Formula	Symmetry	System	Functional	Remark	Result
HfC (hafnium carbide)	Fm-3m	vacancy-mediated indium diffusion, substitutional on the Hf site, paired with V_Hf	PBEsol on r2SCAN geometries	not checked against measurements; a lower resting form isn't counted; a lower path may be missing; activation energies built on it missed their lab check	migration barrier (in all three dimensions) 4.91 eV; top of the highest hop in which the guest moves (above the lowest guest-vacancy pair) 3.10 eV
VN	P-6m2	Au migration by the vacancy mechanism, on N's site, paired with a vacancy of N	RPBE on r2SCAN geometries	not checked against measurements; an upper bound; activation energies built on it missed their lab check	migration barrier (within the (001) plane) 3.41 eV; upper bound on the migration barrier (in all three dimensions) 3.41 eV; top of the highest hop in which the guest moves (above the lowest guest-vacancy pair) 1.55 eV
3C-SiC	F-43m	Se migration by the vacancy mechanism, path: the lowest for long-range travel, on Si's site, paired with a vacancy of Si, charge +1	DFT-HSE06	not checked against measurements	migration barrier 6.75 eV; migration volume (positive if pressure raises the barrier) 10.6 Å³; slope of the migration barrier with tensile biaxial strain in the (001) plane (minimum over orientations) -304 meV/%; slope of the migration barrier with tensile biaxial strain in the (001) plane (maximum over orientations) -62 meV/%; slope of the migration barrier with tensile strain under uniaxial stress along [110] (minimum over orientations) -165 meV/%; slope of the migration barrier with tensile strain under uniaxial stress along [110] (maximum over orientations) 37 meV/%
ScAl	Pm-3m	vacancy-mediated niobium diffusion, substitutional on the Al site, paired with V_Al	DFT-r2SCAN	not checked against measurements; the whole cell distorts, so it may depend on the cell's size; an upper bound; activation energies built on it missed their lab check	migration barrier (in all three dimensions) 2.93 eV; top of the highest hop in which the guest moves (above the lowest guest-vacancy pair) 2.34 eV
W2C (ditungsten carbide)	P-31m	Mn_i diffusion	DFT-r2SCAN	not checked against measurements; a lower path may be missing	migration barrier (within the (001) plane) 1.10 eV; upper bound on the migration barrier (in all three dimensions) 1.40 eV; solution energy at the highest saddle (against bulk Mn) 5.02 eV
interstitial F transport along the Σ5 (310)[001] symmetric tilt grain boundary of CsCl-prototype RhAl	-	-	DFT-r2SCAN	not checked against measurements	migration barrier (along [001]) 0.91 eV; migration barrier (along [1-30]) 2.98 eV; migration barrier in the easiest direction minus the bulk's 0.25 eV; migration barrier in the easiest direction minus the bulk's, plus the segregation energy -2.83 eV
zinc-blende AlAs	F-43m	Br migration by the interstitial mechanism, path: the lowest for long-range travel, charge +1	DFT-PBEsol	not checked against measurements	migration barrier 1.29 eV; migration volume (positive if pressure raises the barrier) 4.8 Å³; slope of the migration barrier with tensile biaxial strain in the (001) plane (minimum over orientations) -63 meV/%; slope of the migration barrier with tensile biaxial strain in the (001) plane (maximum over orientations) 61 meV/%; slope of the migration barrier with tensile strain under uniaxial stress along [110] (minimum over orientations) -36 meV/%; slope of the migration barrier with tensile strain under uniaxial stress along [110] (maximum over orientations) 30 meV/%
HfB2 (hafnium diboride)	P6/mmm	Mo_i diffusion	PBEsol on r2SCAN geometries	not checked against measurements; a lower path may be missing	migration barrier (within the (001) plane) 1.83 eV; upper bound on the migration barrier (in all three dimensions) 2.07 eV; migration barrier as a true interstitial, never resting on a host atom's site 0.86 eV
MoP (molybdenum phosphide)	P-6m2	vacancy-mediated tantalum diffusion, substitutional on the Mo site, paired with V_Mo	PBEsol on r2SCAN geometries	not checked against measurements; a structure wasn't relaxed in its final electronic state; activation energies built on it missed their lab check	migration barrier (within the (001) plane) 4.25 eV; upper bound on the migration barrier (in all three dimensions) 6.02 eV; top of the highest hop in which the guest moves (above the lowest guest-vacancy pair) 4.22 eV
diffusion of the pair of substitutional B and a vacancy on Si sites along the Σ3 (111)[1-10] symmetric tilt grain boundary in fluorite NiSi2	-	-	DFT-r2SCAN	not checked against measurements	migration barrier (along [1-10]) 1.58 eV; migration barrier (along [11-2]) 1.58 eV; migration barrier in the easiest direction minus the bulk's 0.03 eV; migration barrier in the easiest direction minus the bulk's, plus the segregation energy 1.05 eV
Ta2C (tantalum hemicarbide)	P-3m1	Ir_i diffusion	DFT-r2SCAN	not checked against measurements	migration barrier (within the (001) plane) 3.69 eV; upper bound on the migration barrier (in all three dimensions) 3.88 eV; solution energy at the highest saddle (against bulk Ir) 9.13 eV
RuAl (ruthenium aluminide)	Pm-3m	ruthenium diffusion via vacancies, matrix self-diffusion	RPBE on r2SCAN geometries	not checked against measurements; activation energies built on it missed their lab check	migration barrier (in all three dimensions) 2.01 eV